compound	symmetry	case	measured	theory	remark	result
(110)-oriented fcc cobalt surface	-	film thickness 7.3 Å	-	DFT-PBEsol	-	density of states within about 0.2 eV of the Fermi energy 1.076 states/eV per atom; spin polarisation near the Fermi level -73.39 %; largest on-site spin moment 1.814 μB
monoclinic ScBiSb₂Te₆	Cm	two-dimensional (2D) nanosheet, 3 layers thick	-	hybrid DFT (HSE06)	-	calculated band-gap energy 0.28 eV
rhombohedral manganese titanate (MnTiO₃)	R3c	-	a = 5.205, c = 13.699 Å (II, 298 K), density = 4.68 g/cm³ (LiNbO3 structure (MnTiO3-II))	DFT-PBE	not the ground state	lattice parameter a 5.207 angstrom; c 13.97 angstrom; crystal density 4.582 g/cc; average nearest-neighbour interatomic distance 1.917 angstrom; average distance from Mn to its 6 nearest neighbors 2.181 angstrom
(112̄0)-oriented trigonal BeZn₃S₃Se surface	P3m1	film thickness 7.5 Å	-	HSE03	-	calculated lowest direct bandgap 3.623 eV